InGaSSe (space group R3m, rhombohedral), sheet, 1L; PBE+D3(BJ); energy of cleavage 0.31 J m⁻²
Zn3SiSe (space group P3m1, trigonal), sheet, 1L; LDA; energy of cleavage 0.46 J m⁻²